Computed values

[HSE06] orthorhombic perovskite ScAlO3: calculated energy gap = 6.54 eV